DFT (r2SCAN) predicts that fcc Cu(111) capped with a thin melt-quenched Al2O3 layer (layer areal density 51 atoms/nm², average of 2 samples, 89 Å² in-plane cell) (remark: a learned potential made the layer) has a mean Cu-Al bond length between added atoms and substrate of 2.75 Å and a mean Cu-O bond length between added atoms and substrate of 2.08 Å.